| compound | space group | method | bulk modulus [GPa] |
|---|---|---|---|
| V2Ru3In | P4/mmm | PBEsol | 218 |